DFT results

Crystal	Case	Functional	Remark	Quadrupole coupling eQVzz/h of ²⁷Al [MHz]	Net spin on the atom (in its Voronoi cell) [electrons]
wurtzite AlN	Zr-for-Al substitution next to a Ti-for-Al substitution (ZrAl–TiAl), charge -1, spin 1/2, about Cs symmetry, nucleus: Al with 4 N at 1.84 to 1.90 Å, 3.27 Å from the atom with the most spin, mean of 2 alike	PBEsol on HSE06 geometries	the ground state is unsure	-2.70	0.004